First-principles data

r2SCAN+rVV10 with HSE06 band edges predicts that a K substitutional on Cd in wurtzite CdSe (P63mc) (with chemical potentials relative to the elements of 0 eV for K and 0 eV for Cd) (remark: not converged with the cell's size; not checked against measurements) has a formation energy with Fermi level at valence band top (charge +1) of 0.92 eV, a formation energy with Fermi level at valence band top (charge -1) of 1.37 eV and a formation energy with Fermi level in mid gap of 0.58 eV.
hybrid DFT (HSE06) gives As on N's site next to Mn on Ga's site in wurtzite GaN (P63mc) (charge +2, spin 1, about C3v symmetry, nucleus: N with 1 Mn at 1.81 Å and 3 Ga at 2.01 to 2.03 Å, 1.81 Å from the atom with the most spin, mean of 3 alike) a net p spin on the atom (in its PAW sphere) of -0.083 electrons.
LAK on r2SCAN geometries gives an In atom (bonded to 5 O; 2.92 Å from the defect) at an O vacancy holding two H (charge +2; as one H on metal and a hydroxyl; the missing O was bonded to 3 In and 1 Ga; nearest metals In at 2.1 Å, Ga at 2.2 Å, In at 2.2 Å, In at 2.5 Å and In at 3.4 Å) in amorphous oxide of In and Ga in the atomic ratio 3:1 (remark: such values missed their lab check, which had only other elements; a learned potential made the glass) a quadrupole coupling C_Q of ¹¹⁵In of 197 MHz.
rev-vdW-DF2 predicts that Hhfac adsorbed on Rh(100) (Hhfac: hexafluoroacetylacetone (enol)) has a shortest bond from adsorbate O to surface Rh of 2.08 Å, a shortest bond from adsorbate C to surface Rh of 2.07 Å, a longest O-C bond length within the adsorbate of 1.42 Å, a longest C-C bond length within the adsorbate of 1.53 Å and a longest C-F bond length within the adsorbate of 1.36 Å.
harmonic transition-state theory on rev-vdW-DF2 gives bond scission in SiHF3* yielding SiHF2* + F* on Si-terminated HfSi(210) (axes chosen so that b < c < a) (remark: this method missed its lab check on barriers) a log10 of the forward rate constant in s⁻¹ (200 °C) of 10.3, a log10 of the forward rate constant in s⁻¹ (300 °C) of 10.7, a log10 of the forward rate constant in s⁻¹ (400 °C) of 11.0, a log10 of the backward rate constant in s⁻¹ (300 °C, per site at unit coverages) of 8.7 and a log10 of the reaction probability per collision from the gas (300 °C) of 0.0.
DFT (PBEsol) predicts that H in an interstitial site at the (10-12) twin boundary of WC-structured TaN (one solute atom per 0.69 nm²) (remark: not checked against measurements) has a Rice-Wang change in the work of separation per solute atom (negative if embrittling) (solute at its most stable site on either fracture surface) of -0.98 eV.
DFT (PBEsol) predicts that the band of the W-F stretch of F bonded to Ru and W (mixed with the skeletal bend at W bonded to five F and three Ru; the lower in wavenumber of 2 such; one mode per cell) at the reacting site after the step WF6 → WF5* + F* on bare Ru(0001) (1.0 nm² cell) (remark: such values missed their lab check in r2SCAN+rVV10; the product may have lower forms) has a harmonic wavenumber of 359 cm-1.
LAK on r2SCAN geometries gives an O atom (bonded to 1 In, 2 Ga and 1 Zn; 3.13 Å from the defect) at an O vacancy holding one H (charge -1; as H on metal; the missing O was bonded to 2 Ga and 1 Zn; nearest metals Ga at 1.5 Å, Ga at 1.5 Å, Zn at 2.0 Å, Zn at 3.8 Å and In at 3.8 Å) in InGaZnO4 with an amorphous structure (remark: such values missed their lab check; a learned potential made the glass; metals trap two of the electrons, and in HSE06 such forms are almost never as stable as charge +1) a quadrupole coupling C_Q of ¹⁷O of 2.09 MHz.
HSE06 on r2SCAN geometries predicts that an In atom (with a share of the trapped electrons; neighbours O at 2.05, 2.06 and 2.19 Å; nearest metal In at 2.82 Å; 2.88 Å from the defect) at an O vacancy holding one H (charge -1; as H on metal; the missing O was bonded to 3 In; nearest metals In at 1.7 Å, In at 2.0 Å, In at 2.3 Å, In at 2.9 Å and Zn at 3.4 Å) in amorphous oxide of In and Zn in the atomic ratio 5:1 (remark: such values missed their lab check, which had only other elements; a learned potential made the glass; the structure isn't a minimum in HSE06; it may ionize in a larger cell; metals trap two of the electrons, and in HSE06 such forms are almost never as stable as charge +1; the sign means little, as η is near 1) has a quadrupole coupling C_Q of ¹¹⁵In of 313 MHz and a field-gradient asymmetry η of 0.95.
r2SCAN+rVV10 gives one CO molecule in amorphous TiSi2O6 (at one cell's bottleneck, in a ring of 3 Ti, 3 Si and 6 O atoms, centred 2.06 Å from the nearest atom of the undisturbed glass, closest contact C to O 2.52 Å, at the transition state) (remark: a learned potential made the glass) a harmonic wavenumber of the guest with the glass held still (highest mode) of 2130 cm-1, a harmonic wavenumber of the guest with the glass held still (2nd highest mode) of 280 cm-1, a harmonic wavenumber of the guest with the glass held still (3rd highest mode) of 260 cm-1, a harmonic wavenumber of the guest with the glass held still (4th highest mode) of 250 cm-1 and a harmonic wavenumber of the guest with the glass held still (5th highest mode) of 190 cm-1.
r2SCAN ΔSCF on r2SCAN+rVV10 geometries gives an O atom (bonded to C, and to Ga of the surface) of intact adsorbed acetic acid on clean (110) surface of In0.5Ga0.5As (coverage 0.69 per nm²) (remark: not checked against measurements; the alloy is an ordered stand-in; less sure, as electrons probably drifted into a level that the hole pulls down) a core-level O 1s binding-energy shift (relative to O bonded to C in gaseous AcOH) of -0.49 eV and a final-state (screening) part of the O 1s shift (relative to O bonded to C in gaseous AcOH) of -2.38 eV.
HSE06 on r2SCAN geometries gives Ni on Ga's site at the Ga core of the 30° Shockley partial in GaP (F-43m) (Burgers vector 1/6⟨112⟩, line along ⟨110⟩, glide plane (111), core structure: glide set, with its core atoms paired along the line, one defect per 15.4 Å of line) (remark: the same calculation in r2SCAN missed its lab check in Si) a binding energy to the dislocation (positive if they attract, Fermi level 0.71 eV above the valence band) of 0.90 eV and a binding energy to the dislocation (positive if they attract, Fermi level 1.96 eV above the valence band) of -0.39 eV.
DFT (r2SCAN) gives cleavage through a sheet of Ga on Si sites in the (111) plane of CoSi2 (Fm-3m) (fluorite-type structure, 2.05 Ga per nm² or 1 per 4 primitive cells of the plane, neutral cell, cut between atomic planes 1.53 Å apart, with Si outermost on both sides, with Ga on the relaxed surface after cleaving) a Bader charge of Ga of 0.35 e, a shortest Ga-Co distance of 2.367 Å and a height of Ga above the outermost host atom of 0.21 Å.
HSE06 on r2SCAN geometries predicts that an O atom (bonded to 2 Ga and 1 Zn; 3.21 Å from the defect) at an O vacancy (charge 0; the missing O was bonded to 3 Ga; nearest metals Ga at 1.5 Å, Ga at 1.6 Å, Ga at 2.8 Å, Ga at 3.1 Å and Ga at 3.7 Å) in amorphous oxide of Ga and Zn in the atomic ratio 5:1 (remark: such values missed their lab check; a learned potential made the glass; the sign means little, as η is near 1) has a quadrupole coupling C_Q of ¹⁷O of 5.45 MHz.
HSE06 on r2SCAN+rVV10 geometries predicts that a WSe2 6-layer with stacking sequence AbA/BcB/AbA/CaC/AbA/BcB (sites lettered from the bottom, anions in capitals) (remark: not checked against measurements) has a mean electrostatic potential at layer 2's atoms minus layer 1's (from the bottom) of -36.2 mV, a mean electrostatic potential at layer 3's atoms minus layer 2's (from the bottom) of 45.6 mV, a mean electrostatic potential at layer 4's atoms minus layer 3's (from the bottom) of 45.6 mV, a mean electrostatic potential at layer 5's atoms minus layer 4's (from the bottom) of -45.9 mV and a mean electrostatic potential at layer 6's atoms minus layer 5's (from the bottom) of -52.5 mV.
rev-vdW-DF2 predicts that EtCp adsorbed on Ni/Si-terminated NiSi(111) precovered with 1.9 (EtCp) per nm² (1.54 nm² cell) has a shortest bond from adsorbate C to surface Si of 1.95 Å and a longest C-C bond length within the adsorbate of 1.56 Å.